First-principles data

At the DFT-r2SCAN level, the SrMgCu₂Zn₂ (11-20) surface in P-3m1 (thickness t = 6.4 Å) shows a work function of 3.48 eV.